Simulation summary

According to PBEsol, ordered Mo₀.₅W₀.₅PO₅ [#99] has a V/N of 11.4 Å³ per atom.
At the r2SCAN0 level, SnSi3Ge4 [P-43m] shows a calculated maximum bandgap in the neighbourhood of the Fermi energy of 1.577 eV and a calculated HOMO-LUMO gap of 1.577 eV.
According to LDA, GaCu$_2$BSe$_4$ [I$\bar{4}$, tetragonal] has a softest optical mode frequency at q = 0 (negative if unstable) of 68.90 1/cm.
At the PBEsol level, a neutral sulfur-on-tellurium antisite defect in TeSO$_6$ [R$\bar{3}$, rhombohedral] (32-atom cell, chemical potentials of the pure elements) (remark: doubtful) shows a formation enthalpy of 0.39 eV.
At the WC level, AuCuSn2 [P-3m1] shows a density of states within about 0.2 eV of the Fermi energy of 0.323 states/eV per atom and a mean Fermi velocity ⟨v$_F$⟩ of 11.53 10⁵ m/s.
According to r2SCAN, the (001) surface of MnP-type PdGe [Pnma, orthorhombic] (6.3 Å thick) (remark: doubtful: it includes the strain energy of another functional's geometry) has a surface formation energy of 1.28 J m⁻².
At the SevenNet-0 (machine-learned potential) level, the (110) surface of TaAlO$_4$ [C2/m, monoclinic] (7.2 Å thick) shows a surface formation energy of 0.70 J m⁻².
At the optB86b-vdW level, neutral interstitial hydrogen in phenacite-type Ge$_3$N$_4$ (28-atom supercell, N-rich conditions) (remark: doubtful: it includes the strain energy of another functional's geometry) shows a formation enthalpy of 1.71 eV.
According to PBE, the (11$\bar{2}$0) surface of ZnMgO$_2$ [P3m1, trigonal] (8.2 Å thick) has an electron affinity of 3.18 eV.
At the MACE-MPA-0 (machine-learned potential) level, Sn$_2$GeSi [C2/m, monoclinic] (remark: without LO-TO splitting) shows an ω$_{max}$(Γ) of 329 1/cm.
According to PBE, Ca$_3$CO [Pm$\bar{3}$m, cubic] has a calculated VBM–CBM gap of 0.33 eV.
At the r2SCAN level, a neutral missing zirconium atom (next to 2 C and 4 N) in Zr$_3$CN$_2$ [P$\bar{1}$, triclinic] (calculated in a cell of 24 atoms) shows a density of states within about 0.4 eV of the Fermi energy of 0.190 states/eV per atom.
At the HSE03 level, the (11$\bar{2}$0) surface of InB$_3$P$_2$Sb$_2$ [R3m, rhombohedral] (9.3 Å thick) shows a calculated VBM–CBM gap of 0.81 eV.
According to PBEsol, the (100) surface of Al$_6$Co$_2$RhRu$_3$ [P2/m, monoclinic] (12.4 Å thick) has a workfunction of 4.86 eV.
According to PBEsol, a (100) thin film of NiSi (around 8 Å in thickness) has a density of states within about 0.2 eV of the Fermi energy of 0.561 states/eV per atom.
According to PBEsol, a (11$\bar{2}$0) thin film of Na$_2$HCl (film thickness ~7 Å, {110}-oriented with respect to the parent cubic axes, I in place of the outermost Cl) has a VBM depth below vacuum of 5.26 eV.
According to revTPSS, Cd$_2$SeS [P$\bar{4}$m2, tetragonal] has a calculated maximum bandgap in the neighbourhood of the Fermi energy of 0.938 eV and a calculated HOMO-LUMO gap of 0.938 eV.
According to PW91, Ti$_2$CSi [Pmn2$_1$, orthorhombic] has a density of states within about 0.2 eV of the Fermi energy of 0.398 states/eV per atom.
At the HSE06 level, the (10$\bar{1}$0) surface of InScN$_2$ [R$\bar{3}$m, rhombohedral] (3.8 Å thick) shows a calculated smallest direct gap of 1.240 eV.
At the PBE level, a neutral missing nitrogen atom in rock-salt ZrN (32-atom supercell, Zr-rich conditions) shows a formation enthalpy of -0.37 eV.
According to PBEsol, the (010) surface of NiPdSi$_2$ [Pmc2$_1$, orthorhombic] (5.8 Å thick) has a density of states within about 0.2 eV of the Fermi energy of 0.569 states/eV per atom.
According to PBEsol, K4TaBiSb2O12 [I4/mmm] (remark: doubtful: it includes the strain energy of another functional's geometry) has an energy relative to the composition-weighted average of K$_2$TaSbO$_6$ and K$_2$BiSbO$_6$ in their P4/mmm forms of -0.975 meV per atom.
According to LDA, In$_3$Ag$_7$ [P3m1, trigonal] has a density of states within about 0.4 eV of the Fermi energy of 0.312 states/eV per atom.
At the SCAN level, the (010) surface of RhSi [P2$_1$/c, monoclinic] (6.9 Å thick) (remark: doubtful: it includes the strain energy of another functional's geometry) shows a surface formation energy of 1.87 J m⁻².